InSnI3 (R-3, #148)
functional: MACE-MPA-0 (machine-learned potential)
VRH shear modulus G: 2.58 GPa
E_Hill: 7.09 GPa
C11: 11.07 GPa
C12: 7.72 GPa
C13: 8.75 GPa
C33: 14.68 GPa

MgAg5Ga6 (C2/m, #12)
functional: PBEsol
DOS within ~0.4 eV of EF: 0.319 states/eV per atom

Ti4C2SSe (P-6m2, #187), F_{S} defect, 1/4 substitution
functional: r²SCAN+SOC
DOS within ~0.4 eV of EF: 0.379 states/eV per atom

Sc3Cu2 (P4/mmm, #123)
functional: PBEsol
DOS within ~0.2 eV of EF: 0.980 states/eV per atom

BeCdSe2 (I-42d), (110) surface, 6.0 Å film
functional: HLE16
electron affinity: 4.28 eV

Sr3Au2Ge2, slab cut parallel to the (001) plane, thickness t ≈ 14 Å (ordered-cell indices), Ba substitution at the outermost Sr sites
functional: rev-vdW-DF2
vacuum work function: 2.75 eV

BaSrMgPd (R3m, #160), (11-20) face, 4.6 Å thick layer
functional: TASK
DOS within ~0.2 eV of EF: 0.431 states/eV per atom

HfI4 (P-1, #2), neutral V_{Hf} defect, 30-atom supercell, Hf-rich conditions
functional: MS0
remark: doubtful: it includes the strain energy of another functional's geometry
formation energy E_f: 5.70 eV